praseodymium iron phosphide (Pr2Fe12P7) [P3, no. 143] / r2SCAN / net moment of the non-4f electrons 0.00 μB per formula unit
Cu3B7O13I [F-43c] / r2SCAN / formation enthalpy -2.1 eV atom⁻¹
potassium lanthanum magnesium bromide (KLaMgBr6) [P-31c, no. 163] / r²SCAN+rVV10 shifted to the HSE06 gap / lowest photon energy with direct absorption coefficient α_dir ≥ 1 μm⁻¹ 5.46 eV / calculated onset–gap separation (E_onset − E_gap) 0.04 eV / lowest photon energy with direct absorption coefficient α_dir ≥ 10 μm⁻¹ 5.80 eV / absorption coefficient at 589 nm from direct transitions 0.00 per μm / ideal PCE at 0.5 μm absorber thickness (direct transitions only) 0.0 %
USiAsO [Pmmn, no. 59] / r2SCAN / formation enthalpy -1.4 eV atom⁻¹